Computed values

compound & case & method & remark & energy of the heaped or upright form less the flat-lying form [eV] \\
\hline
Pd_4 on clean W-terminated WC(0001) & adsorption only, no surface reaction & r2SCAN+rVV10 & this method missed its lab check; a larger cell may hold a lower, longer shape & 2.09 \\
cluster of 5 Cu atoms on the bare RuO2(110) surface & adsorption only, no surface reaction & PBEsol & the same calculation in r2SCAN+rVV10 missed its lab check; the slab's magnetism may be an artefact; the flat form may be barely stable, or a saddle & -0.78 \\
Rh_2 on single-layer MoTe2 & adsorption only, no surface reaction & r2SCAN+rVV10 & this method missed its lab check; an atom lies within the surface; a much lower form may have been missed & -1.33 \\
Rh_4/1T-PtSe2 (monolayer) & adsorption only, no surface reaction & PBEsol & the same calculation in r2SCAN+rVV10 missed its lab check; rests on an intact structure that is metastable against reacting with the surface; the flat form isn't level & -0.46 \\
Sn_4 on tetragonal W2N (β-Mo2N type), clean (001) surface & adsorption only, no surface reaction & PBEsol & the same calculation in r2SCAN+rVV10 missed its lab check; the surface is metastable, as it has a lower form & 1.10 \\
cluster of 6 Ir atoms on the bare ZrN(100) surface & adsorption only, no surface reaction & r2SCAN+rVV10 & this method missed its lab check; the program warned about an electronic state; the flat form isn't level & -1.02 \\
a 5-atom Ru cluster on bare wurtzite ZnO(10-10) & unreacted with the surface & PBEsol & the same calculation in r2SCAN+rVV10 missed its lab check; the flat form isn't level & -0.47 \\
molybdenum cluster containing 6 atoms, supported on silver(111) & adsorption only, no surface reaction & RPBE & the same calculation in r2SCAN+rVV10 missed its lab check; rests on an intact structure that is metastable against reacting with the surface & -0.24 \\
a 5-atom Cu cluster on W(110) & unreacted with the surface & r2SCAN+rVV10 & this method missed its lab check & 1.02 \\
Au_2/1T-HfS2 (monolayer) & adsorption only, no surface reaction & r2SCAN+rVV10 & this method missed its lab check & -0.18 \\
cluster of 3 Ag atoms on the bare GaN(10-10) surface & adsorption only, no surface reaction & r2SCAN+rVV10 & this method missed its lab check & 0.83 \\
Ag_6/α-Al2O3(0001) (clean surface) & adsorption only, no surface reaction & PBEsol & the same calculation in r2SCAN+rVV10 missed its lab check; the flat form isn't level & 0.45 \\
3-atom antimony nucleus on α-cristobalite SiO2(101) bearing 4.9 single (non-geminal) silanols per nm² & adsorption only, no surface reaction & r2SCAN+rVV10 & this method missed its lab check; the flat form isn't level & 0.10 \\
a 3-atom Ni cluster on monolayer MoS2 & unreacted with the surface & rev-vdW-DF2 & the same calculation in r2SCAN+rVV10 missed its lab check & 1.27 \\
a 3-atom Ir cluster on bare AlN(10-10) & unreacted with the surface & PBEsol & the same calculation in r2SCAN+rVV10 missed its lab check & 1.51 \\
5-atom rhodium cluster supported on bare β-Mo2N(001) & adsorption only, no surface reaction & PBEsol & the same calculation in r2SCAN+rVV10 missed its lab check & 0.95 \\